DFT results

Crystal & Space group & System & Functional & Remark & Result & experimental value \\
\hline
alpha-MnS & - & +2.4% biaxial strain in the (001) plane & rev-vdW-DF2 & not the ground state & density of states within about 0.2 eV of the Fermi energy 0.584 states/eV per atom; average electron speed at the Fermi level 5.258 10⁵ m/s; degree of spin polarisation around E$_{F}$ -12.84 %; maximum site-projected spin moment 4.003 μ_B; E$_{strain}$ 8.867 meV per atom; average in-plane stress (tensile positive) 3.452 GPa & unstrained MnS (α, Fm-3m): ordered moment 5 μB (for Mn, low temperature, neutron diffraction) \\
VCd$_{2}$Ge & P4/mmm & - & DFT-PBEsol & - & total magnetic moment per atom 0.5 Bohr magnetons per atom & - \\